{"formula": "Y4SiSe2S", "sg": "P2/m", "xc": "r²SCAN", "ε1 at 633 nm": 3.7, "absorptive part ε2 of the complex permittivity for 633 nm light": 5.8}
{"formula": "Sr2Pd3AgAl4", "sg": "P-4m2", "xc": "r²SCAN", "ε1 at 633 nm": -13, "absorptive part ε2 of the complex permittivity for 633 nm light": 12}